Computed values

Ba2SnPbRh2Ge4 (Amm2); BEEF-vdW; density of states N(E) averaged over approximately E_F ± 0.4 eV: 0.463 states/eV per atom; ΔE_mix vs. I4mm BaSnRhGe2 and I4mm BaPbRhGe2: -0.802 meV/atom